DFT results

Zn₂CdAl₂ [I4/mmm, no. 139] was studied in HISS, where its electronic DOS in a window of about ±0.2 eV centered on the Fermi energy equals 0.249 states/eV per atom.
Within r2SCAN+SOC, Au₃Ga₂B [Pmm2, no. 25] (using the Ir₃Ga₂B cell parameters) is found to have an electronic DOS in a window of about ±0.2 eV centered on the Fermi energy of 0.255 states/eV per atom.